Computed values

[SevenNet-l3i5 (machine-learned potential)] AuCu₃O₂ in R3̄m, rhombohedral: formation enthalpy = -0.3 eV/atom
[PET-MAD-S 1.6 (machine-learned potential)] Cs₂Se in P6₃/mmc, hexagonal: formation enthalpy = -1.3 eV/atom